First-principles data

amorphous Ta₃₆Si₁₄N₅₀ with one added Sb atom, relaxed from the largest voids, site-averaged
functional: PBEsol on r²SCAN geometries
remark: the same calculation in r2SCAN missed its lab check; a learned potential made the glass; the glass settled further at some sites; other atoms move most in some hops; single hops understate the barrier to diffusion
smallest single-jump activation barrier: 1.70 eV
solution energy at the saddle point of the lowest-barrier hop, relative to bulk Sb: 3.29 eV

parallel bilayer of WS2 on MoS2 midway between AbA BcB and AbA CaC stacking, stacking order: bottom → top, anions: uppercase, in-plane lattices: strained to match
functional: optB86b-vdW
remark: not checked against measurements; sensitive to the choice of valence shells
total energy minus that of the AbA BcB stacking sequence: 14.53 meV per unit cell
d_int (distance between the layers' facing atomic planes): 3.169 angstrom

rutile-type TiO₂ with 2 substitutional Pb on the Ti sublattice and 2 vacancies on the O sublattice per 8-formula-unit cell, stress-free Cm structure, most stable atomic arrangement found, ideal rutile cell setting (a ≤ b)
functional: r²SCAN+rVV10
remark: not checked against measurements; the rutile cell is probably only metastable; the rutile cell is partly reconstructed
cell length a: 4.634 angstrom
b lattice parameter: 4.634 angstrom
lattice parameter c: 3.040 angstrom
V_cell/Z: 32.59 Å3
max. cell-angle deviation from 90°: 3.0 degrees

the reaction (CH3)3CNH2* + O* → CH3C(CH2)(CH3)NH2* + OH* on W(110)
functional: optB88-vdW//rev-vdW-DF2
remark: not checked against measurements
energy of reaction with all species adsorbed separately: 0.72 eV

short-circuited IrO₂(100)/HfO₂(001)/IrO₂(100) capacitor with a polar Pca2_1 film and O-terminated electrodes, 8 cation planes thick, rutile IrO2 strained to fit the film, abrupt single-domain model, polarization counted from cubic fluorite
functional: r²SCAN+rVV10
remark: the same calculation in HSE06 missed its lab check; the electrode is strained by up to 5.1%; the film became distorted at an interface
electron barrier height for polarization directed away from the interface: 3.97 eV
n-type SBH (polarization into the interface): 2.04 eV
hole injection barrier at the electrode from which the polarization points away: 0.97 eV
hole Schottky barrier height with polarization pointing toward the interface: 2.90 eV

polar o-HfO₂ co-doped on the cation sublattice with In (3.12%) and Nb (3.12%), stress-free cell, one SQS of composition Hf₃₀InNbO₆₄, uniform +P to -P reversal, polar ↔ spacer layers
functional: r²SCAN+rVV10
remark: this method missed its lab check; real films switch at far lower fields
forward-switching intrinsic E_c, from the steepest gradient of the energy–polarization path: 15.6 MV/cm
intrinsic coercive field for backward switching, from the steepest slope of the energy path: 15.5 MV/cm

Mo(110), with half a layer of O in threefold hollows (2×1), Br atom (bonded to Hf, and to Mo of the surface) of intact adsorbed HfBr4, coverage 0.89 per nm²
functional: r²SCAN ΔSCF on r²SCAN+rVV10 geometries
remark: its lab check passed, but had no case like this; partly dissociated, with a bond stretched by over 18%
Br 3d5/2 binding energy (referenced to the Fermi level, calibrated to one measured line): 69.15 eV

an isolated pair of neutral Tc and Hf atoms, lowest electronic state found, head-on collision, by centre-of-mass energy
functional: scalar-relativistic ωB97M-V
remark: not checked against measurements
classical turning point at 300 eV: 0.930 angstrom
classical turning point at 1000 eV: 0.705 angstrom
classical turning point at 3000 eV: 0.521 angstrom

amorphous HfO2, reaction Hf-O + NH3 → Hf-NH2 + H-O of one molecule with one Hf-O bond, at one 2.2 Å bond picked as typical, with the attacked Hf bonded to 6 O, and the leaving O to 4 Hf at angles of 99°, 102° and 105° to the bond
functional: r²SCAN+rVV10
remark: a learned potential made the glass; other bonds change too; the attacked bond doesn't fully break
zero-point correction to E_TS, with the free gas and the empty glass as reference: 0.02 eV
zero-point energy correction to the reaction energy (relative to the free gas and the empty glass): 0.10 eV

H-Ge(111) surface with each top Ge atom singly terminated, etch step (*Ge)3GeF + HF(g) + H2O(g) → (*Ge)2GeF2 + *GeH + H2O(g) (HF breaking the Ge-Ge back bond, with H2O as the proton's relay), periodic slab with a lateral area of 1.25 nm²
functional: transition-state theory on r²SCAN+rVV10
remark: this method missed its lab check on barriers
log₁₀[k(25 °C)/s⁻¹] for reaction from the adsorbed complex: -23.6
log₁₀[k(250 °C)/s⁻¹] for reaction from the adsorbed complex: -8.7
log₁₀[k(600 °C)/s⁻¹] for reaction from the adsorbed complex: -0.7

Si–N bond scission by N(CH₃)₄⁺/OH⁻ in water for the Si(NH₂)₂F-NHSiH₃ cluster model of silicon nitride, associative mechanism, 3 additional explicit waters, preformed etchant complex at 1 mol/L
functional: PBE0-D3(BJ)/SMD//B3LYP-D4
remark: this method missed its lab check; in ωB97M-V/SMD it lies below a neighboring minimum, so is no barrier from that side
TS3 free energy vs. free reactants (Si-N bond rupture, 25 °C): 25.0 kJ/mol

clean Pt(111), reaction MoO2Cl2 → MoO2Cl* + Cl* (dissociative adsorption), 1.07 nm² slab cell
functional: r²SCAN+rVV10
remark: this method missed its lab check on barriers; a higher saddle may lie on the way; a lower path may exist; its electronic state is in doubt; the saddle covers only a later part of the step; the saddle may be that of another motion
barrier height with respect to the start of the path: 0.08 eV
TS energy vs. separated reactants: -1.61 eV
activation energy of the reverse reaction: 0.03 eV
max(E_j − E_i) over all states i and later states j of the reaction path: 0.08 eV

polar orthorhombic (Pca21) ZrO2 with N on 3.12% of the anion sites and compensating vacancies on 1.56% of the O sites, (001) film at -2% biaxial strain, Zr32O61N2 cell
functional: LDA
remark: not checked against measurements
tr(ε^S)/3 (static, relative): 23.5
film k value (static, out-of-plane, fixed strain): 26.4
one third of the trace of the optical dielectric tensor: 5.60
ε_aa(0) at fixed strain, a being the long axis: 20.1
ε_22^S (static): 24.0
static dielectric constant along the polar c axis at fixed strain: 26.4

Si(001)–SiO₂ interface model 2, Si atom (bonded to 4 O at 1.62 to 1.65 Å; 3.9 Å from the defect's centre; 2.3 Å into the amorphous SiO2 from the interface) at interstitial H (charge +1; 5.4 Å into the amorphous SiO2 from the interface) in a stack
functional: PBEsol ΔSCF on HSE06 geometries
remark: atoms' shifts narrowly missed their lab check; one small model of the interface; the frozen core made Si's shifts 12% too large in test molecules; includes this model's interface dipole
Si 2p core-level shift relative to the mean binding energy inside defect-free Si: 4.66 eV
initial-state contribution to the Si 2p core-level shift relative to the mean line position inside the defect-free Si: 2.58 eV
screening contribution to the Si 2p binding-energy shift with respect to the average inside the silicon without the defect: 2.08 eV

monoclinic (P21/c) ZrO2 with Ca on 3.12% of the cation sites and compensating vacancies on 1.56% of the O sites, clamped to the polar phase's (001) plane at -3% biaxial strain, in its own lowest orientation, one quasi-random Zr31CaO63 cell
functional: LDA
remark: not checked against measurements
shortest lattice parameter of the pseudocubic cell: 4.869 angstrom
intermediate axis length of the pseudocubic unit cell: 5.058 angstrom
largest pseudocubic lattice parameter: 5.376 angstrom

amorphous indium gallium zinc oxide with an atomic ratio of In:Ga:Zn = 1:1:4, O atom (neighbours Ga at 1.82 Å (which has 4 O), Zn at 1.94 Å (4 O), Zn at 2.08 Å (5 O)), pristine, quenched model 1
functional: r²SCAN ΔSCF
remark: not checked against measurements; a learned potential made the glass
ΔE_B(O 1s) with respect to the pristine-film O average: -0.18 eV

In-O scission by HO₂⁻(aq) (no O-O scission in the anion, In₂O₃ modeled as the cluster In(OH)₂(H₂O)-OIn(OH)₂(H₂O)), 3 additional explicit water molecules, 1 M etchant, pathway in which the metal first binds the incoming group
functional: ωB97M-V/C-PCM//B3LYP-D4
remark: this method missed its lab check; includes the metal's uptake of water; the metal may hold too few waters; forms with a further bridge, which can be much lower, were left out
relative Gibbs energy of the pre-reactive complex (25 °C, separated reactants as zero): -94.7 kJ/mol
G_rel of the 1st intermediate (intact bond, new metal-bound group other than H2O, T = 25 °C, referenced to separated reactants): -94.6 kJ/mol
ΔG(TS2, 2 H transfers) vs. separated reactants at 25 °C: -86.3 kJ/mol
Gibbs free energy of the second intermediate (bond intact, new non-water ligand on the metal) relative to the separated reactants at 25 °C: -104.6 kJ/mol
TS3 free energy vs. free reactants (In-O bond rupture, 25 °C): -58.5 kJ/mol
Gibbs free energy change from the separated reactants to the product complex at 25 °C: -64.7 kJ/mol

an O vacancy in amorphous In-Ga-Zn oxide (In:Ga:Zn = 1:1:2), 162-atom sample no. 8, Fermi level at the conduction band minimum, against ½O2
functional: r²SCAN
remark: a learned potential made the glass; not checked against measurements
formation energy of the most favorable site in the +2 charge state: 2.17 eV
formation energy of the most favorable site in the 0 charge state: 2.67 eV

a shorted capacitor of polar (Pca21) ZrO2 (001) between O-ended IrO2(100) electrodes, 8 cation planes thick, rutile IrO2 strained to fit the film, single domain, polarization counted from cubic fluorite, polarity named as it started
functional: r²SCAN+rVV10
remark: not checked against measurements
average out-of-plane polar off-centering of cations relative to anions in the bulk: 0.29 angstrom

amorphous InGaZnO4 of low density (5.53 g/cm³), Zn atom (bonded to 5 O; 3.67 Å from the defect) at interstitial H (charge +1; as a hydroxyl; nearest metals In at 2.6 Å, In at 2.6 Å, Zn at 2.8 Å, Ga at 3.0 Å and Ga at 3.0 Å)
functional: LAK on r²SCAN geometries
remark: such values missed their lab check; a learned potential made the glass
nuclear quadrupole coupling constant C_Q of ⁶⁷Zn: -12.4 MHz

ordered Hf₀.₅Zr₀.₅O₂ (space group Pc), complex formed by interstitial hydrogen and substitutional tungsten on the hafnium site, chemically ordered alloy, most stable configuration at every charge state
functional: HSE
remark: the supercell may bias an open shell's anisotropy; not checked against measurements
lowest diagonal component of the elastic dipole tensor in its principal axes, for charge state -1 and a Fermi level at the valence band edge (positive if it swells the crystal): -1.9 eV
middle principal elastic dipole moment at charge -1, Fermi level at VBM (sign convention: positive expands the crystal): 2.9 eV
largest elastic dipole eigenvalue at charge -1, Fermi energy at the valence-band maximum (positive if the lattice expands): 12.1 eV

gas-phase dissociation HiPr-amd → (CH3)2CHNHC(CH3)NC(CH3)2 + H, parent molecule: N,N'-diisopropylacetamidine
functional: B2GP-PLYP-D3(BJ)//ωB97X-D3(BJ)
remark: not checked against measurements
BDE(0 K): 3.70 eV

Cu₂O(100) with a bridging OH density of 5.6 nm⁻², as a model of the native oxide on Cu, inhibitor layer of butanethiol (bound by BuSH + OH* → C4H9S* + H2O), lateral cell area: 1.43 nm²
functional: HSE06-D3(BJ)//r²SCAN+rVV10
remark: r2SCAN+rVV10 missed its lab check on layers' densities and losses
differential adsorption reaction energy per molecule, 0 → 0.7 molecules/nm² (negative = exothermic): -1.46 eV
differential adsorption reaction energy per molecule, 0.7 → 1.4 molecules/nm² (negative = exothermic): -1.50 eV
differential adsorption reaction energy per molecule, 1.4 → 2.1 molecules/nm² (negative = exothermic): -1.64 eV
differential adsorption reaction energy per molecule, 2.1 → 2.8 molecules/nm² (negative = exothermic): -1.60 eV
differential adsorption reaction energy per molecule, 2.8 → 3.5 molecules/nm² (negative = exothermic): -1.60 eV
differential adsorption reaction energy per molecule, 3.5 → 4.2 molecules/nm² (negative = exothermic): -1.62 eV

electron-induced loss of a singly charged chlorine cation from gas-phase TiH₃Cl leaving neutral TiH₃ and 2 free electrons
functional: CCSD(T)//ωB97X-D3(BJ)
remark: not checked against measurements
minimum energy thermochemically required for the reaction at 0 K: 17.46 eV